DFT results

Calculations on K diffusing by the vacancy mechanism in CoSi$_2$ (No. 225) (replacing silicon, with a silicon-site vacancy as its partner) with RPBE on r2SCAN geometries (remark: the same calculation in r2SCAN missed its lab check; an upper bound) yield a diffusion activation energy at constant vacancy concentration of -0.53 eV. Calculations on an N vacancy with added H near the interface of Si3N4 on the polar faces of GaN (1.4 Å into the GaN from interface 1, the Ga face, (0001), of GaN against Si3N4) with HISS (remark: one site in one model; the passivant doesn't stay bonded at the defect; its depth differs with its charge; not checked against measurements) yield a passivation energy ΔE$_{pass}$ w.r.t. molecular H$_2$ at E$_F$ − E$_{VBM}$ = E$_g$/2 in GaN (< 0 if exothermic) of -0.60 eV. Calculations on a surface Hf atom (bonded to 6 O, and to O of the adsorbate; 1.6 Å below the adsorbate-free surface's top heavy atom) beside reacted CoCp(CO)2 (turned into C7H7CoNO2 (with NH2 from the slab, on Hf)) on amino-functionalized (001) facet of monoclinic-phase HfO$_2$, carrying 3.8 NH$_2$ bridges and 3.8 OH bridges per nm² (at a coverage of 0.95/nm²) with PBEsol ΔSCF on r2SCAN+rVV10 geometries (remark: its lab check passed, but had no case like this; the surface is metastable, as it has a lower form; other products may be lower; less sure, as electrons probably drifted into a level that the hole pulls down; less sure for a transition metal in a compound) yield a ΔBE(Hf 4f7/2) vs. the substrate peak of 0.04 eV. With r2SCAN+rVV10//rev-vdW-DF2, we obtain for the surface reaction CH$_3$NH$_2$* → CH$_2$NH$_2$* + H* over θ-CuAl$_2$(101) (Al/Cu termination) (remark: not checked against measurements) a ΔE$_{rxn}$ (species adsorbed separately) of 0.22 eV. With r2SCAN+rVV10//rev-vdW-DF2, we obtain for atomic I adsorbed on Si-terminated TaSi2(10-12) precovered with 9.2 Cl per nm² (1.53 nm² cell) (remark: the same calculation in rev-vdW-DF2 missed its lab check on clean surfaces; the surface itself rearranges; the layer has a lower arrangement that the search missed; may include a further rebuilding of the surface; the layer is metastable) an adsorption energy (negative values indicate binding) of -1.18 eV and a change in adsorption energy relative to the clean surface (positive = weaker binding) of 1.63 eV. Calculations on gaseous Nb(NH2NH)(CH3)3Cl with ωB97X-D3(BJ) yield a μ$_{tot}$ of 6.52 D. Calculations on rutile TiO$_2$ with 4 Ti replaced by Sb, plus 1 Ti vacancy, per 16 formula units (lowest in energy of the arrangements tried, relaxed to σ$_{ij}$ = 0, C2/m space group) with r2SCAN+rVV10 (remark: not checked against measurements; the rutile cell can't hold a distortion that may lower it) yield an average Sb bond length of 1.978 Å, a shortest Sb bond length of 1.918 Å, a Sb-site ECoN of 6, a maximum antimony offset with respect to its site in the ideal structure of 0.09 Å, an average Ti bond length of 1.943 Å and a shortest Ti bond length of 1.778 Å. Calculations on Si_C near the nitrided SiO$_2$/4H-SiC(11-20) interface (in 4H-SiC, 3.8 Å from interface 2, site coordinated by 4 Si) with TASK (remark: one site in one model; shallow levels aren't counted) yield a trap charge state in equilibrium with E$_F$ at E$_v$ of 4H-SiC of 1 e and a lowest-formation-energy charge state at the 4H-SiC conduction band minimum of 0.00 e.